First-principles data

r2SCAN gives TaPd (P4/nmm, tetragonal) a mean linear thermal expansion at 300 K of 7.3 ppm/K, a mean linear thermal expansion from 300 to 1000 K of 7.5 ppm/K, a fully quasi harmonic thermal expansion at 300 K of 7.6 ppm/K, a mean Gruneisen parameter at 300 K of 1.93, a thermal pressure at 300 K of 4.7 MPa/K and a zero point swelling of 0.23 % of volume.
r2SCAN predicts that TiW₃ (Fm3̄m, cubic) has a mean linear thermal expansion at 300 K of 5.3 ppm/K, a mean linear thermal expansion from 300 to 1000 K of 5.7 ppm/K, a fully quasi harmonic thermal expansion at 300 K of 5.4 ppm/K, an electrons part of thermal expansion of 0.1 ppm/K, a mean Gruneisen parameter at 300 K of 1.64 and a thermal pressure at 300 K of 4.1 MPa/K.
r2SCAN gives ZrTi₂Ni₉ (R3̄m, rhombohedral) a mean linear thermal expansion at 300 K of 10.0 ppm/K, a mean linear thermal expansion from 300 to 1000 K of 10.7 ppm/K, a fully quasi harmonic thermal expansion at 300 K of 10.5 ppm/K, an electrons part of thermal expansion of 0.1 ppm/K, a mean Gruneisen parameter at 300 K of 1.85 and a thermal pressure at 300 K of 6.0 MPa/K.
r2SCAN predicts that B1 ScS has a mean linear thermal expansion at 300 K of 13.1 ppm/K, a mean linear thermal expansion from 300 to 1000 K of 14.2 ppm/K, a fully quasi harmonic thermal expansion at 300 K of 14.1 ppm/K, an electrons part of thermal expansion of 0.2 ppm/K, a mean Gruneisen parameter at 300 K of 1.90 and a thermal pressure at 300 K of 4.1 MPa/K.